As measured, Nb5Te4 (I4/m) has a = 10.231, c = 3.719 Å (Ti5Te4 type). According to GGA-PBEsol, tetragonal Nb₅Te₄ [I4/m, tetragonal] has an a-axis length of 10.27 angstrom, a c-axis length of 3.626 angstrom, a ρ of 8.466 g/cm³, an average nearest-neighbor distance of 2.776 angstrom and a minimum nearest-neighbour distance of 2.756 angstrom.